Al4ZnAs4S [R3m] by SevenNet-0 (machine-learned potential) -> V/N 22.9 A^3/atom
Pb2Pd2Sr [P4/nmm] by SCAN+rVV10 -> V/N 24.4 A^3/atom
Ga5FeU [P4/mmm] by PET-OMat-S (machine-learned potential) -> V/N 17.4 A^3/atom
Pb3CaGe2O8 [C2], +1% uniaxial strain parallel to [010] by r2SCAN+SOC -> V/N 15.4 A^3/atom